Q: What does optB88-vdW//rev-vdW-DF2 give for NH2 adsorbed on Rh(111) precovered with 1.3 acac per nm² (1.57 nm² cell, acac: acetylacetonate) (remark: the same calculation in rev-vdW-DF2 missed its lab check on clean surfaces)?
A: The formation energy (against NH3(g) and H2(g)) is -0.51 eV.

Q: What does optB88-vdW//rev-vdW-DF2 give for flake-C13 adsorbed on Ir(111) (flake-C13: three fused rings of six bare carbon atoms, around one that they share) (remark: the same calculation in rev-vdW-DF2 missed its lab check)?
A: The formation energy (against CH4(g) and H2(g)) is 21.36 eV.

Q: What does r2SCAN+rVV10//rev-vdW-DF2 give for CH3C(CH3)NCH adsorbed on the Ni/Si-terminated NiSi(111) surface (remark: the same calculation in rev-vdW-DF2 missed its lab check)?
A: The formation energy (against CH4(g), NH3(g) and H2(g)) is 3.22 eV.

Q: What does optB88-vdW//rev-vdW-DF2 give for Si adatom on the Ru(0001) surface with an initial F areal density of 11.8 nm⁻² (1.02 nm² cell) (remark: the same calculation in rev-vdW-DF2 missed its lab check on clean surfaces)?
A: The formation energy (against SiH4(g) and H2(g)) is -0.16 eV and the change in adsorption energy from the clean surface (positive if weaker) is 0.97 eV.

Q: What does HSE06 give for near-interface H interstitial in nitrided SiO2/4H-SiC on the polar faces (1.2 Å into the amorphous SiO2 from interface 2, the C face, (000-1), of 4H-SiC against nitrided SiO2, bonded to 1 N at charge +1, bonded to 1 C at charge -1, Fermi level at the VBM of 4H-SiC, against H2 molecules) (remark: one site in one model; probably a metastable form; not checked against measurements)?
A: The formation energy (charge -1) is 1.64 eV.

Task: estimate the HSE06 result for self-trapped holes (a peroxide at charge +2) in amorphous In-Ga-Zn oxide (In:Ga:Zn = 4:2:3) (on atoms within a few Å of an O site at the top of the valence band, originally bonded to Zn at 1.93 Å, Zn at 2.02 Å, In at 2.06 Å, Fermi level at the conduction band minimum, against the perfect film) (remark: a learned potential made the glass; not checked against measurements, and a related check on crystals missed; a single hole may be bound too weakly; one site in one model).
Answer: formation energy (charge +1) 1.56 eV

Task: estimate the rev-vdW-DF2 result for Ti(CH3NCH2)(N(CH3)2)2Cp adsorbed on Al-terminated Al3Ti(110) (remark: this method missed its lab check).
Answer: formation energy (against Ti(s), CH4(g), NH3(g) and H2(g)) 8.79 eV

Task: estimate the HSE06 result for substitutional N on the O site in amorphous In-Zn-O (In:Zn = 1:3) (at an O site originally bonded to Zn at 1.97 Å, Zn at 1.99 Å, Zn at 2.06 Å, In at 2.22 Å, Fermi level at the conduction band minimum, against ½N2 and ½O2) (remark: a learned potential made the glass; not checked against measurements, and a related check on crystals missed; one site in one model).
Answer: formation energy (charge +1) 5.38 eV and formation energy (charge -1) 3.88 eV

Task: estimate the HSE06 result for one added water molecule (whole or as two hydroxyls) in amorphous In-Zn oxide (In:Zn = 1:1) (at a site beside a void where it rests at charge 0 as two hydroxyls, with O bonded to Zn at 1.99 Å, Zn at 2.10 Å, In at 2.30 Å, and O bonded to In at 2.15 Å, In at 2.23 Å, Fermi level at the conduction band minimum, against water vapour) (remark: a learned potential made the glass; not checked against measurements, and a related check on crystals missed; without dispersion; one site in one model).
Answer: formation energy (charge 0) -1.03 eV

Task: estimate the RPBE//rev-vdW-DF2 result for CH3NH adsorbed on Al/Ni-terminated NiAl(110) (remark: the same calculation in rev-vdW-DF2 missed its lab check).
Answer: formation energy (against CH4(g), NH3(g) and H2(g)) 1.27 eV

Q: What does optB88-vdW//rev-vdW-DF2 give for adsorbed C2H5 on the aluminum-terminated (001) surface of θ-phase CuAl2 precovered by 10.9 nitrogen atoms per square nanometer (1.46 nm² cell) (remark: the same calculation in rev-vdW-DF2 missed its lab check on clean surfaces; the surface itself rearranges; may include a further rebuilding of the surface)?
A: The formation energy (against CH4(g) and H2(g)) is 0.96 eV and the change in adsorption energy from the clean surface (positive if weaker) is 0.19 eV.

Q: What does RPBE//rev-vdW-DF2 give for surface-bound N atom on Si-terminated NiSi2(111) (remark: the same calculation in rev-vdW-DF2 missed its lab check)?
A: The formation energy (against NH3(g) and H2(g)) is 1.68 eV.

Q: What does r²SCAN give for a-InGaZnO4 with interstitial O (at a site where it rests at charge 0 as a peroxide ion, with O bonded to Ga at 2.00 Å, Zn at 2.28 Å, and O bonded to Ga at 1.93 Å, Zn at 2.14 Å, In at 2.43 Å, Fermi level at the conduction band minimum, against ½O2) (remark: a learned potential made the glass; not checked against measurements, and a related check on crystals missed; one site in one model)?
A: The formation energy (charge 0) is 0.67 eV.

Task: estimate the RPBE on r2SCAN geometries result for a missing Ti atom in amorphous Ti47N33O20 (mean over sites) (remark: not checked against measurements; a learned potential made the glass; sites were chosen for an easy hop of the host's atom).
Answer: formation energy (against bulk Ti) 1.75 eV

Q: What does HSE06 give for vacant N site near the boundary between Al2O3 and Al0.25Ga0.75N(0001) (6.1 Å into the Al0.25Ga0.75N from interface 2, the N face, (000-1), of Al0.25Ga0.75N against Al2O3, at a site bonded to 1 Al + 3 Ga, Fermi level at the VBM of Al0.25Ga0.75N, against N2 molecules) (remark: one site in one model; not checked against measurements)?
A: The formation energy (charge +3) is 0.14 eV, the formation energy (charge +2) is 0.74 eV, the formation energy (charge +1) is 1.28 eV, the formation energy (charge 0) is 4.61 eV and the formation energy (charge -1) is 8.14 eV.

Q: What does HISS give for an O vacancy near the interface of monoclinic HfO2 with its (001) face on amorphous SiO2 (3.4 Å into the monoclinic HfO2 from interface 1, at a site bonded to 3 Hf, Fermi level at the VBM of monoclinic HfO2, against O2 molecules) (remark: one site in one model; not checked against measurements)?
A: The formation energy (charge 0) is 6.85 eV, the formation energy (charge -1) is 13.02 eV and the formation energy (charge -2) is 18.95 eV.

Q: What does DD-PBE0 give for the molecular O2 interstitial defect in amorphous InGaO (In/Ga = 1/2) (at a site beside a void where it rests at charge 0 as a triplet O2 molecule, with O bonded to In at 2.61 Å, and O bonded to no metal, Fermi level at the conduction band minimum, against O2 gas) (remark: a learned potential made the glass; not checked against measurements, and a related check on crystals missed; without dispersion; one site in one model)?
A: The formation energy (charge 0) is 0.96 eV, the formation energy (charge -1) is -0.26 eV and the formation energy (charge -2) is -1.30 eV.

Q: What does HSE06 give for N on O's site in amorphous In-Ga-Zn oxide (In:Ga:Zn = 2:2:1) (at an O site originally bonded to Ga at 1.86 Å, Ga at 1.92 Å, In at 2.17 Å, Fermi level at the conduction band minimum, against ½N2 and ½O2) (remark: a learned potential made the glass; not checked against measurements, and a related check on crystals missed; one site in one model)?
A: The formation energy (charge +1) is 5.81 eV and the formation energy (charge -1) is 3.59 eV.

Task: estimate the r2SCAN+rVV10//rev-vdW-DF2 result for CH3C(O)CC(CH3)O adsorbed on the Al/Rh-terminated RhAl(110) surface (remark: the same calculation in rev-vdW-DF2 missed its lab check).
Answer: formation energy (against CH4(g), H2O(g) and H2(g)) 4.92 eV

Q: What does r2SCAN+rVV10//rev-vdW-DF2 give for CH2CHC(ads) on Mo(110) (remark: the same calculation in rev-vdW-DF2 missed its lab check)?
A: The formation energy (against CH4(g) and H2(g)) is 2.14 eV.

Task: estimate the rev-vdW-DF2 result for Al(Me-amd)I adsorbed on Al/Co-terminated CoAl(110) (Me-amd: N,N'-dimethylacetamidinate) (remark: this method missed its lab check; a bond is so stretched that an adsorbate may be little more than its pieces).
Answer: formation energy (against Al(s), CH4(g), NH3(g), HI(g) and H2(g)) -0.46 eV

Q: What does optB88-vdW//rev-vdW-DF2 give for CH3N adsorbed on the Co/Si-terminated CoSi2(110) surface (remark: the same calculation in rev-vdW-DF2 missed its lab check)?
A: The formation energy (against CH4(g), NH3(g) and H2(g)) is -0.01 eV.

Q: What does rev-vdW-DF2 give for SiCl2SiCl3 adsorbed on the Si-terminated TiSi(210) surface (b < c < a) (remark: this method missed its lab check)?
A: The formation energy (against HCl(g), SiH4(g) and H2(g)) is -6.09 eV.

Q: What does HSE06 (relaxed in HSE06) give for nitrogen substituting for oxygen in amorphous indium gallium zinc oxide (In:Ga:Zn = 3:1:1) (at an O site originally bonded to Ga at 1.85 Å, Ga at 1.95 Å, In at 2.16 Å, Fermi level at the conduction band minimum, against ½N2 and ½O2) (remark: a learned potential made the glass; not checked against measurements, and a related check on crystals missed; one site in one model)?
A: The formation energy (charge +1) is 4.27 eV, the formation energy (charge 0) is 4.29 eV and the formation energy (charge -1) is 4.49 eV.

Task: estimate the DD-PBE0 result for fluorine substituting for oxygen in amorphous indium gallium zinc oxide (In:Ga:Zn = 2:1:2) (at an O site originally bonded to Ga at 1.90 Å, Zn at 2.05 Å, Zn at 2.05 Å, Zn at 2.05 Å, Fermi level at the conduction band minimum, against ½F2 and ½O2) (remark: a learned potential made the glass; not checked against measurements; one site in one model; includes a lasting rearrangement of the glass).
Answer: formation energy (charge -1) 0.92 eV

Q: What does optB88-vdW//rev-vdW-DF2 give for atomic H adsorbed on Ni-terminated δ-Ni2Si(100) (axes b < a < c) precovered with 1.9 (EtCp) per nm² (1.57 nm² cell) (remark: the same calculation in rev-vdW-DF2 missed its lab check on clean surfaces)?
A: The formation energy (against H2(g)) is -0.22 eV.

Q: What does r²SCAN give for substitutional Cl on the O site in amorphous In-Ga-O (In:Ga = 3:1) (at an O site originally bonded to Ga at 1.89 Å, Ga at 1.98 Å, In at 2.15 Å, In at 2.45 Å, Fermi level at the conduction band minimum, against ½Cl2 and ½O2) (remark: a learned potential made the glass; not checked against measurements; one site in one model)?
A: The formation energy (charge +1) is 1.85 eV.

Q: What does HSE06 (relaxed in HSE06) give for fluorine substituting for oxygen in amorphous indium gallium zinc oxide (In:Ga:Zn = 1:3:6) (at an O site originally bonded to In at 2.12 Å, Zn at 2.15 Å, In at 2.29 Å, In at 2.41 Å, Fermi level at the conduction band minimum, against ½F2 and ½O2) (remark: a learned potential made the glass; not checked against measurements; one site in one model)?
A: The formation energy (charge +1) is -1.13 eV and the formation energy (charge -1) is -0.58 eV.

Q: What does RPBE//rev-vdW-DF2 give for Ti(CH2)Cl3/C54-TiSi2(111) (Si-terminated) (remark: the same calculation in rev-vdW-DF2 missed its lab check)?
A: The formation energy (against Ti(s), CH4(g), HCl(g) and H2(g)) is -2.26 eV.

Q: What does HSE06 give for interstitial H near the interface of amorphous Al2O3 on amorphous InGaZn4O7 (3.9 Å into the amorphous InGaZn4O7 from interface 2, bonded to 1 O at charge +1, bonded to 1 In + 1 Zn at charge -1, Fermi level at the VBM of amorphous InGaZn4O7, against H2 molecules) (remark: one site in one model; not checked against measurements)?
A: The formation energy (charge 0) is 2.32 eV.

Task: estimate the RPBE on r2SCAN geometries result for the neutral Si vacancy in hexagonal TaSi2 (tantalum disilicide) [P6222, no. 180] (rich limits set by the pure elements or spontaneous vacancies, ignoring other compounds) (remark: not checked against measurements).
Answer: formation energy (Ta-rich) 1.15 eV and formation energy (Si-rich) 1.81 eV

Task: estimate the RPBE//rev-vdW-DF2 result for AlH2(N(CH3)3) adsorbed on the Cu(111) surface (remark: the same calculation in rev-vdW-DF2 missed its lab check; some starts fell apart, so it may be short-lived).
Answer: formation energy (against Al(s), CH4(g), NH3(g) and H2(g)) 2.79 eV